DFT results

Q: What does LC-ωPBE-D3(BJ)/SMD//B3LYP-D4 give for aqueous-phase scission of the silicon–oxygen bond in SiF<sub>3</sub>-OSi(OH)<sub>3</sub> (a molecular model for SiO<sub>2</sub>) by HCl (3 extra explicit H2O, [preassociated etchant] = 1 M, associative mechanism) (remark: this method missed its lab check; in ωB97M-V/SMD it lies below a neighboring minimum, so is no barrier from that side)?
A: The ΔG of TS2 vs. separated reactants (H transfer, 25 °C) is 45.7 kJ mol⁻¹.

Q: What does ωB97X-D3(BJ) give for gaseous LaOBr⁻ (doublet, anion of: bromooxolanthanum)?
A: The zero-point energy E<sub>ZP</sub> is 0.066 eV.

Q: What does r²SCAN+rVV10 give for the reaction O-H* + InMe3 → O-InMe2* + CH4 (first ligand exchange) on hydroxylated (101) surface of α-cristobalite SiO<sub>2</sub>, 4.9 OH nm⁻², all single silanols (in-plane supercell area 1.63 nm²)?
A: The d(H–C) at the TS (bond formed) is 1.54 Å, the d(In–O) at the TS (bond formed) is 2.36 Å, the d(O–H) at the TS (bond cleaved) is 1.12 Å, the d(In–C) at the TS (bond cleaved) is 2.40 Å and the ν<sub>i</sub>(TS), lower bound is 743 1/cm.

Task: estimate the r²SCAN+rVV10 result for t-phase HfO<sub>2</sub> (P42/nmc) with 12.5% Fe (cation-site basis) and 3.12% compensating O vacancies (O-site basis) (zero stress, one Hf<sub>28</sub>Fe<sub>4</sub>O<sub>62</sub> special quasirandom structure (SQS)) (remark: this method missed its lab check; the tetragonal cell is distorted, and is tetragonal only on average).
Answer: average clamped static dielectric constant 25.5, minimum principal value of the static relative permittivity tensor at fixed strain 21.7, intermediate principal clamped static permittivity ε^S 26.4 and highest principal static k value at fixed strain 28.3

Q: What does r²SCAN-D4//ωB97X-D3(BJ) give for the capture of a free electron by vapor-phase CH<sub>3</sub>CF<sub>3</sub> with dissociation to CF<sub>3</sub>⁻ + CH<sub>3</sub> (parent molecule: 1,1,1-trifluoroethane) (remark: not checked against measurements)?
A: The thermodynamic threshold energy at 0 K is 2.50 eV.

Task: estimate the HSE06-D3(BJ)//r²SCAN+rVV10 result for the reaction SiH2* → SiH* + H* (decomposition of an adsorbed fragment; the group's H moves to a surface Si atom that is bonded to its site) bridging neighbouring atoms of two dimers in one row (Si and Si) on otherwise clean Si(001)-2×1 with an in-plane strain of +1.5% (in-plane supercell area 2.44 nm²) (remark: not checked against measurements; a bare dimer is flat rather than buckled in some state; a state with two lone dangling bonds may have a lower, spin-polarized form; on this stretched face a flat dimer may be lower).
Answer: reaction energy (negative = exothermic) 0.16 eV

Task: estimate the HSE06 on r²SCAN geometries result for an O atom (bonded to 2 In and 2 Zn; 3.74 Å from the defect) at an O vacancy holding one H (charge +1; as H on metal; the missing O was bonded to 2 In and 2 Zn; nearest metals Zn at 1.8 Å, Zn at 2.3 Å, In at 2.5 Å, In at 2.6 Å and Zn at 2.8 Å) in non-crystalline In-Zn oxide of metal composition In:Zn = 1:3 (remark: such values missed their lab check; a learned potential made the glass).
Answer: ¹⁷O NMR quadrupolar coupling parameter C_Q -1.86 MHz

Q: What does transition-state theory on ωB97M-V//r²SCAN+rVV10 give for tricarbonyl(trimethylenemethane)ruthenium adsorbed on a full inhibitor layer of aniline (bound by aniline + OH* → C6H6N* + H2O; 3.9 per nm²), less one molecule per cell, on amorphous Ta2O5 with 4.7 OH per nm² (1.27 nm² cell) (remark: not checked against measurements; one patch of a glass that a learned potential made; the slab has a lower form; with estimated vibrations)?
A: The activation energy for molecular desorption from the Arrhenius equation at 250 °C is 0.61 eV, the log10 of the first-order rate constant for molecular desorption in s⁻¹ at 150 °C is 10.3, the log10 of the first-order rate constant for molecular desorption in s⁻¹ at 250 °C is 11.7 and the log10 of the first-order rate constant for molecular desorption in s⁻¹ at 350 °C is 12.6.

Q: What does RPBE//PBE0-D3(BJ) give for the gas-phase reaction Ir(EtCp)(chd) → Ir(CH3)(chd) + cyclo[C(CH2)CHCHCHCH] (chd: 1,3-cyclohexadiene) (remark: the same calculation in ωB97M-V missed its lab check on main-group barriers)?
A: The ΔH‡(298 K), single step is 292.6 kJ mol⁻¹.

Task: estimate the PBEsol (partly with r²SCAN force constants) + T-matrix and Boltzmann transport result for a substitutional Be impurity at the In site (Be<sub>In</sub>) in c-indium oxide (beryllium relaxed away from the ideal C2 indium position, -1 charged defects at 1×10²⁰ per cm³, scattering by free carriers omitted) (remark: the same calculation in r2SCAN missed its lab check on dopants that give free carriers; the defect's scattering is probably a little low).
Answer: relative reduction in κ<sub>ph</sub> (300 K) 16 % and 1/κ<sub>defective</sub> − 1/κ<sub>pristine</sub> at 300 K 15 m K/kW

Q: What does r²SCAN+rVV10 give for antipolar orthorhombic (Pbca) ZrO2 with Al on 6.25% of the cation sites and compensating vacancies on 1.56% of the O sites (clamped to the polar phase's (111) plane at 0% biaxial strain, in its own lowest orientation, one quasi-random Zr30Al2O63 cell)?
A: The effective coordination number of aluminum is 4.8, the mean bond length of aluminum atoms is 1.907 Å, the effective coordination number of zirconium is 6.7, the mean bond length of zirconium atoms is 2.148 Å, the effective coordination number of oxygen is 3.3 and the mean bond length of oxygen atoms is 2.127 Å.

Task: estimate the r²SCAN+rVV10 result for wurtzite GaN with Yb on 4.17% of the cation sites (stress-free, one quasi-random Ga46Yb2N48 cell) (remark: the same calculation in HSE06 missed its lab check; 4f levels left out).
Answer: calculated band-gap energy (counting any defect levels) 2.40 eV

Q: What does PBEsol on r²SCAN+rVV10 geometries give for a tetragonal P42/nmc HfO<sub>2</sub> (100) film sandwiched between W(110) electrodes under short-circuit conditions (8 cation planes thick, clamped to the polar phase's lattice, pseudocubic indices, fourfold axis in the plane along the polar phase's long axis, bcc W strained to fit the film, abrupt single-domain model) (remark: not checked against measurements)?
A: The abs(E<sub>z</sub>) in the film is 0.1 MV/cm.

Q: What does rev-vdW-DF2 give for CHCO/Rh(111) (remark: this method missed its lab check)?
A: The formation energy w.r.t. CH<sub>4</sub>(g) + H<sub>2</sub>O(g) + H<sub>2</sub>(g) is 2.44 eV.

Q: What does harmonic transition-state theory on r²SCAN+rVV10//rev-vdW-DF2 give for H abstraction from adsorbed cyclo[C(CH<sub>2</sub>CH<sub>3</sub>)CH<sub>2</sub>CH<sub>2</sub>CH<sub>2</sub>CH<sub>2</sub>] giving adsorbed cyclo[C(CH<sub>2</sub>CH<sub>3</sub>)CH<sub>2</sub>CH<sub>2</sub>CH<sub>2</sub>CH] and adsorbed H on Ru/Si-terminated CsCl-type RuSi(110) (remark: the same calculation in rev-vdW-DF2 missed its lab check on barriers)?
A: The base-10 logarithm of the forward reaction rate constant in s⁻¹ at 200 °C is 11.8, the base-10 logarithm of the forward reaction rate constant in s⁻¹ at 300 °C is 12.2, the base-10 logarithm of the forward reaction rate constant in s⁻¹ at 400 °C is 12.5 and the log10(k<sub>rev</sub>/s⁻¹) at 300 °C, per site at unit coverages is 10.0.

Task: estimate the r²SCAN with HSE06 band edges result for Se on O's site in hexagonal La2O3 [P-3m1] (on the 1a site with 6 La + 6 O neighbours at a mean 2.94 Å) (remark: not converged with the cell's size; r2SCAN misplaces the host's 4f levels; the host's gap may be too narrow).
Answer: acceptor level (-/0) above E<sub>v</sub> 4.85 eV and acceptor level (-/0) below E<sub>c</sub> 0.44 eV